DFT results

Be1 Cd2 Hg1 Te4 in Pmm2, no. 25
functional: DD-RSH-CAM
calculated widest gap near the Fermi level: 1.328 eV
calculated gap between filled and empty levels: 1.328 eV

Cd8 Se3 Te5 in Cm, no. 8, Bi_Te (site 2 of 3), 1 of 10 replaced
functional: hybrid DFT (HSE06)
calculated widest gap near the Fermi level: 0.651 eV
calculated gap between filled and empty levels: 0.000 eV

spinel ZnGa2O4, Rh_Zn, x_Rh = 25%
functional: B3PW91
calculated widest gap near the Fermi level: 2.939 eV
calculated gap between filled and empty levels: 2.939 eV
net spin moment of the cell: 3 μB
largest spin moment on one atom: 2.281 μB

Ca1 O3 Sn1 in Pnma, no. 62, S_O (next to 2 Ca and 2 Sn), 1 of 24 replaced
functional: hybrid DFT (HSE06)
calculated widest gap near the Fermi level: 3.351 eV
calculated gap between filled and empty levels: 3.351 eV
observed: undoped Ca1 O3 Sn1 (perovskite, Pnma): optical gap 4.44 eV

Br1 Cs1 I1 Rb1 in P4/mmm, no. 123, Cl_Br, 1 of 8 replaced
functional: hybrid DFT (HSE06)
calculated widest gap near the Fermi level: 4.822 eV
calculated gap between filled and empty levels: 4.822 eV

In3Ga3PSb5 in Cm, neutral P-on-Sb antisite (site 4 of 5), 36-atom cell
functional: hybrid DFT (HSE06)
calculated widest gap near the Fermi level: 0.456 eV
calculated gap between filled and empty levels: 0.456 eV

Pt3 S2 Se6 Sn1, neutral V_Se (site 2 of 6) in a sheet, supercell of 36 atoms
functional: HSEsol+SOC
calculated widest gap near the Fermi level: 1.078 eV
calculated gap between filled and empty levels: 1.078 eV

Ga2AlB5N8 in Pm, neutral N vacancy (site 5 of 8), 32-atom cell
functional: hybrid DFT (HSE06)
remark: doubtful
calculated widest gap near the Fermi level: 1.335 eV
net spin moment of the cell: 0.500 μB
largest spin moment on one atom: 0.147 μB

Li2 Nb1 O3 in C2/m, no. 12, Cd_Li (site 3 of 3), 1 of 12 replaced
functional: DFT-PBEsol
calculated widest gap near the Fermi level: 2.102 eV
calculated gap between filled and empty levels: 0.000 eV

Mo1 S3 Se1 W1 in Imm2, no. 44, molybdenum-site vanadium (site 1 of 2), 1 of 4 replaced
functional: GFN1-xTB (tight binding)
remark: doubtful: it relaxed to a cell whose proportions differ from the given one's by over 8%
calculated widest gap near the Fermi level: 0.405 eV
calculated gap between filled and empty levels: 0.000 eV

Cd6HgSeTe6 in R3m, Sb substituting for Te (site 4 of 6), 1 in 18
functional: hybrid DFT (HSE06)
remark: doubtful: a missing or small moment may come from starting with too little spin, or none
calculated widest gap near the Fermi level: 0.605 eV
net spin moment of the cell: 0.000 μB
largest spin moment on one atom: 0.000 μB

Ca6 Ge1 O8 in Fm-3m, no. 225, neutral Li_i, supercell of 30 atoms
functional: HISS
calculated widest gap near the Fermi level: 2.705 eV
calculated gap between filled and empty levels: 1.334 eV
net spin moment of the cell: 1 μB
largest spin moment on one atom: 0.198 μB